{"formula": "gaseous RuBr2", "case": "name: ruthenium dibromide", "xc": "ωB97M-V//ωB97X-D3(BJ)", "remark": "a ground state's spin is unsure", "ΔE_relax (cation, neutral geometry → cation geometry) [eV]": -0.39}
{"formula": "gaseous WCp(CO)(NO)", "case": "name: carbonyl(cyclopentadienyl)(nitrosyl)tungsten", "xc": "ωB97M-V//ωB97X-D3(BJ)", "remark": "a ground state's spin is unsure", "ΔE_relax (cation, neutral geometry → cation geometry) [eV]": -0.20, "energy of the optimised anion relative to the vertically formed anion [eV]": -0.26}
{"formula": "gaseous AlCl(NMe2)", "case": "name: chloro(dimethylamido)aluminium", "xc": "ωB97M-V//ωB97X-D3(BJ)", "ΔE_relax (cation, neutral geometry → cation geometry) [eV]": -1.01, "energy of the optimised anion relative to the vertically formed anion [eV]": -0.46}
{"formula": "gaseous GeH3Ph", "case": "name: phenylgermane", "xc": "ωB97M-V//ωB97X-D3(BJ)", "ΔE_relax (cation, neutral geometry → cation geometry) [eV]": -0.18}